{"formula": "hexagonal GaN", "case": "Be_Ga–Ca_Ga pair, in its lowest form at each charge", "xc": "r²SCAN", "remark": "not checked against measurements", "minimum eigenvalue of the elastic dipole tensor P(q = -1), electron chemical potential at the VBM (positive for a defect that expands the host) [eV]": 2.6, "second-largest principal value of the elastic dipole tensor P_ij at q = -1 with the Fermi level at the valence band edge (positive sign for expansion) [eV]": 3.9, "largest principal value of the elastic dipole tensor in charge state -1 with the Fermi level at the VBM (positive for lattice expansion) [eV]": 5.5}
{"formula": "baddeleyite (ZrO2)", "case": "Nb_Zr–Va_Zr pair, charge -3", "xc": "r²SCAN", "O Bader charge (one atom, 1.3 Å from the defect center) [e]": -1.10, "O Bader charge (one atom, 1.4 Å from the defect center) [e]": -1.11, "O Bader charge (one atom, 2.5 Å from the defect center) [e]": -1.26, "O Bader charge (one atom, 2.6 Å from the defect center) [e]": -1.19, "Bader charge of one O atom 2.8 Å from the defect center (lower value of the 2 types at that distance) [e]": -1.36, "partial charge q from Bader analysis of one O atom 2.8 Å away from the defect center, the higher in signed value of 2 types there [e]": -1.28}